DFT (LDA) predicts that V2SiC (P4/mmm) has a density of states within about 0.2 eV of the Fermi energy of 0.761 states/eV per atom and a mean carrier speed at the Fermi energy of 3.521 10⁵ m/s.

DFT-PBE predicts that Cu2In5 (I4/mmm) (at 8 GPa) has a density of states within about 0.2 eV of the Fermi energy of 0.389 states/eV per atom.